First-principles data

r²SCAN gives MoPt2-type Pt2W a crystal density of 20.95 g/cc, a signed distance to the hull of all other phases (positive above) of -75 meV atom⁻¹, a crystal binding energy relative to isolated atoms of 6.79 eV per atom and a D(EF) of 0.55 per eV per atom.
r²SCAN gives OsTl2O5 (P21/c) a crystal density of 7.85 g/cc, a signed distance to the hull of all other phases (positive above) of 35 meV atom⁻¹ and a crystal binding energy relative to isolated atoms of 4.30 eV per atom.